Simulation summary

| compound | space group | system | functional | remark | E_m(V_O) for 3D percolation (MLIP) [eV] |
|---|---|---|---|---|---|
| NiSb2O4 | P4_2/mbc, #135 | ion: O, by: vacancy, directions: 3 | a learned potential (on structures that it relaxed and DFT didn't) | here with no correction for the supercell's size | 1.48 |